DFT results

NiRu3(11-20) (P-6m2) (4.0 Å slab) was studied in HISS, where its work function φ equals 4.3 eV.
The neutral Mo vacancy (VMo) (site 1 of 2) in Mo2NbS8Ta (Pmm2) (24-atom cell, chemical potentials of the pure elements) was studied in rVV10, where its formation energy E_f equals 6.0 eV.
Ru replacing Rh (RuRh) in CuInPdRh (F-43m) (substitution level 1/8) was studied in PBEsol, where its density of states within about 0.4 eV of the Fermi energy equals 0.489 states/eV per atom.
Within r2SCAN, Cl4K2Ni (I4/mmm) is found to have a formation enthalpy of -1.7 eV/atom.